First-principles data

Task: estimate the HSE06 ΔSCF on r2SCAN+rVV10 geometries result for a surface Ge atom (bonded to H and 2 Ge, and to F of the adsorbate; 1.6 Å below the adsorbate-free surface's top heavy atom) beside reacted ClF3 (split into ClF (with no bond to the surface) and 2 × F (on Ge)) on dimerized Ge(100) (2×1) fully covered by OH/H pairs, one per dimer, with the OH groups in line along one side of the row (coverage 0.78 per nm²) (remark: a 3p hole stands in for the 3d one; other products may be lower).
Answer: core-level Ge 3d5/2 binding energy (from the vacuum level of the adsorbate-free surface, calibrated to one measured line) 34.68 eV and core-level Ge 3d5/2 binding-energy shift (relative to the substrate's own line) 0.73 eV